compound; symmetry; case; method; remark; result
W3MoO12; P4; neutral vacancy on the tungsten sublattice (site 2 of 3), 32-atom cell; DFT-PBEsol; doubtful; total spin magnetic moment of the cell 6 μB
fluorite ceric oxide; -; neutral vacancy on the cerium sublattice, 24-atom cell; DFT-PBE; -; "total spin magnetic moment of the cell 4 μB; largest on-site spin moment 0.357 μB"
InGaAl2P4; P-42m; lead replacing indium, 1 in 4; DFT (LDA); doubtful: the moment doesn't fit the electron count, so bands are partly filled on this k-mesh; "total spin magnetic moment of the cell 0.877 μB; largest on-site spin moment 0.132 μB"
YGa2N3; P3m1; neutral vacancy on the gallium sublattice (site 1 of 2), 24-atom cell; DFT-r2SCAN; -; "total spin magnetic moment of the cell 3 μB; largest on-site spin moment 0.640 μB"
GaAl3O6; R3; neutral vacancy on the aluminum sublattice (site 1 of 3), 40-atom cell; DFT-PBE; -; "total spin magnetic moment of the cell 3 μB; largest on-site spin moment 0.456 μB"
MoSe2; -; V substituting for Mo in a sheet, 25% V; DFT-r2SCAN; doubtful; "total spin magnetic moment of the cell 0.999 μB; largest on-site spin moment 0.699 μB"
delafossite CuInO2; R-3m; Co substituting for In, 1 in 7; BLYP; -; "total spin magnetic moment of the cell 3.988 μB; largest on-site spin moment 2.775 μB"
Ga2AlN3; P3m1; carbon replacing nitrogen (site 1 of 6), 16.7% C; rSCAN; doubtful; "total spin magnetic moment of the cell 0.232 μB; largest on-site spin moment 0.113 μB"
Ge5SiN8; I-4; aluminum replacing germanium (site 1 of 2), 1 in 10; DFT-PBE; -; "total spin magnetic moment of the cell 1 μB; largest on-site spin moment 0.089 μB"
MgZnO2; P3m1; neutral Mg vacancy (site 1 of 3), 48-atom cell; r2SCAN+rVV10; doubtful: the moment doesn't fit the electron count, so bands are partly filled on this k-mesh; "total spin magnetic moment of the cell 1.797 μB; largest on-site spin moment 0.271 μB"
Pb4S2SeTe; R3m; neutral vacancy on the sulfur sublattice (site 2 of 2), under -2% of biaxial strain in the (0001) plane, 32-atom cell; DFT-PBE; doubtful; "total spin magnetic moment of the cell 0.146 μB; largest on-site spin moment 0.013 μB"
YScGaN3; P3m1; carbon replacing nitrogen (next to 3 Ga and 3 Sc), 1 in 12; DFT-PBE; doubtful; total spin magnetic moment of the cell 0.956 μB
willemite-II trisilicon tetranitride; -; neutral vacancy on the silicon sublattice, 28-atom cell; PBEsol+D3; -; "total spin magnetic moment of the cell 4 μB; largest on-site spin moment 0.616 μB"
Ge3Si3N8; P-6; neutral silicon antisite on the nitrogen site (next to 2 Ge and 1 Si), 28-atom cell; revTPSS; doubtful; "total spin magnetic moment of the cell 0.334 μB; largest on-site spin moment 0.041 μB"
ZrTiO4; Pmc21; N substituting for O (next to 1 Ti and 2 Zr), 1 in 16; DFT-r2SCAN; -; "total spin magnetic moment of the cell 1 μB; largest on-site spin moment 0.599 μB"
cubic CsO4Cl; -; neutral vacancy on the cesium sublattice, 24-atom cell; PBE+D3(BJ); -; "total spin magnetic moment of the cell 1 μB; largest on-site spin moment 0.082 μB"
Mg2SnSiO6; R3; indium replacing silicon, 1 in 4; DFT-PBE; -; "total spin magnetic moment of the cell 1 μB; largest on-site spin moment 0.070 μB"
wurtzite beryllium monoxide; -; lithium replacing beryllium, under +2.4% of biaxial strain in the (0001) plane, 12.5% Li; DFT-PBE; doubtful; "total spin magnetic moment of the cell 1 μB; largest on-site spin moment 0.207 μB"
Ti3Si3N8; P-6; antimony replacing titanium, 1 in 6; DFT-PBE; doubtful; "total spin magnetic moment of the cell 0.111 μB; largest on-site spin moment 0.018 μB"
tetragonal strontium acetylide; I4/mmm; yttrium replacing strontium, 1 in 8; WC; doubtful; "total spin magnetic moment of the cell 0.415 μB; largest on-site spin moment 0.057 μB"
zinc-blende gallium monoarsenide; -; neutral gallium antisite on the arsenic site, 32-atom cell; DFT-PBEsol; doubtful: the moment doesn't fit the electron count, so bands are partly filled on this k-mesh; "total spin magnetic moment of the cell 0.889 μB; largest on-site spin moment 0.091 μB"
SnSSe; P3m1; N substituting for S (site 2 of 3), 1 in 12; PBE+D3(BJ); -; "total spin magnetic moment of the cell 0.997 μB; largest on-site spin moment 0.585 μB"
Al6PAs2Sb3; P3m1; Si substituting for Sb (site 3 of 3), 1 in 12; DFT-PBEsol; doubtful: the moment doesn't fit the electron count, so bands are partly filled on this k-mesh; "total spin magnetic moment of the cell 0.528 μB; largest on-site spin moment 0.030 μB"
W3MoTe8; P-6m2; V substituting for W (site 2 of 2), 1 in 9; DFT-PBE; doubtful: the moment doesn't fit the electron count, so bands are partly filled on this k-mesh; "total spin magnetic moment of the cell 0.613 μB; largest on-site spin moment 0.581 μB"
3C-carborundum; F-43m; gallium replacing silicon, 1 in 16; DFT (LDA); doubtful; "total spin magnetic moment of the cell 0.000 μB; largest on-site spin moment 0.000 μB"
Mo4S7Se; P3m1; antimony replacing molybdenum (site 3 of 4), 1 in 16; r2SCAN+rVV10; doubtful: the moment doesn't fit the electron count, so bands are partly filled on this k-mesh; "total spin magnetic moment of the cell 1.104 μB; largest on-site spin moment 0.146 μB"
marcasite-type iron diselenide; Pnnm; iodine replacing selenium, 1 in 16; PBEsol+U; -; "total spin magnetic moment of the cell 17 μB; largest on-site spin moment 2.470 μB"
MgZn5O6; Cm; neutral Zn vacancy (site 2 of 5), 36-atom cell; BLYP; doubtful: the moment doesn't fit the electron count, so bands are partly filled on this k-mesh; "total spin magnetic moment of the cell 1.719 μB; largest on-site spin moment 0.214 μB"
Na4HgP2; R-3m; Ge substituting for P, 1 in 8; DFT (LDA); doubtful: the moment doesn't fit the electron count, so bands are partly filled on this k-mesh; "total spin magnetic moment of the cell 0.687 μB; largest on-site spin moment 0.140 μB"
perovskite potassium trifluoromagnesate; Pm-3m; neutral vacancy on the potassium sublattice, 40-atom cell; LAK; -; "total spin magnetic moment of the cell 1 μB; largest on-site spin moment 0.042 μB"
SnSbPS6; R3; gallium replacing tin, 1 in 4; HSEsol; doubtful; total spin magnetic moment of the cell 1 μB
BaSrCd4P4; C2/m; neutral vacancy on the cadmium sublattice (site 1 of 2), 30-atom cell; r2SCAN+D4; doubtful: the moment doesn't fit the electron count, so bands are partly filled on this k-mesh; "total spin magnetic moment of the cell 0.505 μB; largest on-site spin moment 0.101 μB"